Computed values

Crystal	Space group	Functional	Remark	Formation energy referenced to the P-6m2 phases of NaLiBa6N2 and NaLiCa6N2 [meV per atom]
NaLiBaCa5N2	Amm2	DFT-PBE	doubtful: it includes the strain energy of another functional's geometry	13.71